Simulation summary

Formula, Symmetry, Method, Result
CsPH2Cl8, P-1, r2SCAN+rVV10, EFG tensor eigenvalue V_zz for H 2.21 ×10²¹ V/m²; η of the EFG at H 0.01; magnitude of e²qQ/h at the H site 0.153 MHz; highest nuclear quadrupole resonance frequency of hydrogen 0.115 MHz
C₁₂H₁₃Cl₃N₄O, "P1̄, triclinic", r2SCAN+rVV10, EFG tensor eigenvalue V_zz for O -17.5 ×10²¹ V/m²; η of the EFG at O 0.21; magnitude of e²qQ/h at the O site 10.8 MHz; highest nuclear quadrupole resonance frequency of oxygen 3.22 MHz
InZr₃N, "P4/mbm, tetragonal", r2SCAN, EFG tensor eigenvalue V_zz for In -7.23 ×10²¹ V/m²; η of the EFG at In 0.82; magnitude of e²qQ/h at the In site 135 MHz; highest nuclear quadrupole resonance frequency of indium 21.2 MHz; EFG tensor eigenvalue V_zz for N 2.76 ×10²¹ V/m²; η of the EFG at N 0.00
Ca₃B₂S₆, "C2/c, monoclinic", r2SCAN, EFG tensor eigenvalue V_zz for B 2.61 ×10²¹ V/m²; η of the EFG at B 0.04; magnitude of e²qQ/h at the B site 2.56 MHz; highest nuclear quadrupole resonance frequency of boron 1.28 MHz
Fe₄BaO₇, "P6₃/m, hexagonal", r2SCAN+U, EFG tensor eigenvalue V_zz for Ba -15.7 ×10²¹ V/m²; η of the EFG at Ba 0.00; magnitude of e²qQ/h at the Ba site 89.5 MHz; highest nuclear quadrupole resonance frequency of barium 44.8 MHz
Nb2Ni2Ru, P4/mbm, r2SCAN, EFG tensor eigenvalue V_zz for Nb -2.38 ×10²¹ V/m²; η of the EFG at Nb 0.91; magnitude of e²qQ/h at the Nb site 18.4 MHz; highest nuclear quadrupole resonance frequency of niobium 2.85 MHz; EFG tensor eigenvalue V_zz for Ni 7.70 ×10²¹ V/m²; η of the EFG at Ni 0.58
TaLiFr₂S₄, "Fddd, orthorhombic", r2SCAN+rVV10, EFG tensor eigenvalue V_zz for Ta -8.54 ×10²¹ V/m²; η of the EFG at Ta 0.63; magnitude of e²qQ/h at the Ta site 655 MHz; highest nuclear quadrupole resonance frequency of tantalum 134 MHz; EFG tensor eigenvalue V_zz for S -0.87 ×10²¹ V/m²; η of the EFG at S 0.63
Ca2SnS, R-3m, r2SCAN+rVV10, EFG tensor eigenvalue V_zz for S 0.97 ×10²¹ V/m²; η of the EFG at S 0.00; magnitude of e²qQ/h at the S site 1.62 MHz; highest nuclear quadrupole resonance frequency of sulfur 0.812 MHz
alpha-WC, -, r2SCAN, EFG tensor eigenvalue V_zz for W -13.6 ×10²¹ V/m²; η of the EFG at W 0.00; EFG tensor eigenvalue V_zz for C 0.04 ×10²¹ V/m²; η of the EFG at C 0.00
Sr2PdZn3, Pmm2, r2SCAN, EFG tensor eigenvalue V_zz for Pd 6.72 ×10²¹ V/m²; η of the EFG at Pd 0.06; magnitude of e²qQ/h at the Pd site 107 MHz; highest nuclear quadrupole resonance frequency of palladium 32.2 MHz
RhAsSe, P213, r2SCAN, EFG tensor eigenvalue V_zz for Se 13.8 ×10²¹ V/m²; η of the EFG at Se 0.00
Cs4LaNp3O12, I4/mmm, r2SCAN+U, EFG tensor eigenvalue V_zz for Cs 8.79 ×10²¹ V/m²; η of the EFG at Cs 0.54; magnitude of e²qQ/h at the Cs site 0.729 MHz; highest nuclear quadrupole resonance frequency of cesium 0.151 MHz; EFG tensor eigenvalue V_zz for La 7.53 ×10²¹ V/m²; η of the EFG at La 0.00
Au₄Si, "C222₁, orthorhombic", r2SCAN, EFG tensor eigenvalue V_zz for Si -1.32 ×10²¹ V/m²; η of the EFG at Si 0.56
Bi₂MnZr₃Sc₃, "P6̄2m, hexagonal", r2SCAN, EFG tensor eigenvalue V_zz for Sc -3.24 ×10²¹ V/m²; η of the EFG at Sc 0.43; magnitude of e²qQ/h at the Sc site 17.2 MHz; highest nuclear quadrupole resonance frequency of scandium 3.62 MHz; EFG tensor eigenvalue V_zz for Zr 2.23 ×10²¹ V/m²; η of the EFG at Zr 0.94
TaBaP, "P4/nmm, tetragonal", r2SCAN+rVV10, EFG tensor eigenvalue V_zz for Ba -11.5 ×10²¹ V/m²; η of the EFG at Ba 0.00; magnitude of e²qQ/h at the Ba site 65.8 MHz; highest nuclear quadrupole resonance frequency of barium 32.9 MHz; EFG tensor eigenvalue V_zz for Ta 13.0 ×10²¹ V/m²; η of the EFG at Ta 0.00
Fe₃O₁₀P₂, "P2₁/c, monoclinic", r2SCAN+U, EFG tensor eigenvalue V_zz for P 1.90 ×10²¹ V/m²; η of the EFG at P 0.91
Rb₁₀Te₄Se, "I4/m, tetragonal", r2SCAN+rVV10, EFG tensor eigenvalue V_zz for Te 0.69 ×10²¹ V/m²; η of the EFG at Te 0.98; EFG tensor eigenvalue V_zz for Se 0.028 ×10²¹ V/m²; η of the EFG at Se 0.00
Zn₃Ir₂Zr₃, "P6̄2m, hexagonal", r2SCAN, EFG tensor eigenvalue V_zz for Zr 10.3 ×10²¹ V/m²; η of the EFG at Zr 0.20; magnitude of e²qQ/h at the Zr site 43.9 MHz; highest nuclear quadrupole resonance frequency of zirconium 13.1 MHz; EFG tensor eigenvalue V_zz for Zn -3.97 ×10²¹ V/m²; η of the EFG at Zn 0.97
PdCoTe₄, "C2/m, monoclinic", r2SCAN+rVV10, EFG tensor eigenvalue V_zz for Co 2.00 ×10²¹ V/m²; η of the EFG at Co 0.23; magnitude of e²qQ/h at the Co site 20.3 MHz; highest nuclear quadrupole resonance frequency of cobalt 4.33 MHz; EFG tensor eigenvalue V_zz for Pd 2.24 ×10²¹ V/m²; η of the EFG at Pd 0.51
Zr2NiGeSi, C2/m, r2SCAN, EFG tensor eigenvalue V_zz for Ni 1.70 ×10²¹ V/m²; η of the EFG at Ni 0.94; magnitude of e²qQ/h at the Ni site 6.65 MHz; highest nuclear quadrupole resonance frequency of nickel 3.79 MHz; EFG tensor eigenvalue V_zz for Ge 10.4 ×10²¹ V/m²; η of the EFG at Ge 0.26
Nb4Mo2Sn3C3, C2/c, r2SCAN, EFG tensor eigenvalue V_zz for Mo -3.01 ×10²¹ V/m²; η of the EFG at Mo 0.15; magnitude of e²qQ/h at the Mo site 1.60 MHz; highest nuclear quadrupole resonance frequency of molybdenum 0.478 MHz
Ca2TeAt2, P-3m1, r2SCAN+rVV10, EFG tensor eigenvalue V_zz for At 4.00 ×10²¹ V/m²; η of the EFG at At 0.00
CsRa2Nb3O10, P4/mmm, r2SCAN, EFG tensor eigenvalue V_zz for Cs 1.98 ×10²¹ V/m²; η of the EFG at Cs 0.00; magnitude of e²qQ/h at the Cs site 0.164 MHz; highest nuclear quadrupole resonance frequency of cesium 0.035 MHz; EFG tensor eigenvalue V_zz for Ra 4.86 ×10²¹ V/m²; η of the EFG at Ra 0.00
AgFe2Br6Cl2, P-1, r2SCAN+U+rVV10, EFG tensor eigenvalue V_zz for Ag -6.60 ×10²¹ V/m²; η of the EFG at Ag 0.06; EFG tensor eigenvalue V_zz for Fe -5.25 ×10²¹ V/m²; η of the EFG at Fe 0.55; EFG tensor eigenvalue V_zz for Cl 10.2 ×10²¹ V/m²; η of the EFG at Cl 0.04